First-principles data

We ran r²SCAN on InPdTi6(111) (space group No. 200) and found that its work function Φ is 3.60 eV.
When NaTl3F6 (space group Fm-3m) is calculated with r²SCAN, the volume is 16.9 Å³ per atom.